First-principles data

## ordered In0.5Ga0.5S, atomically thin sheet, in-plane ε_xx = ε_yy = +3%
DFT-PBEsol results
remark: doubtful
ionization potential: 6.33 eV